formula  symmetry  case  functional  remark  magnitude of the largest atomic orbital magnetic moment [Bohr magnetons]
CrFe2Pd2  I4/mmm  at 1.5 GPa  PBEsol+SOC  doubtful  0.063
Hf3VCN3  Pmmm, orthorhombic  -  PBEsol+SOC  -  0.021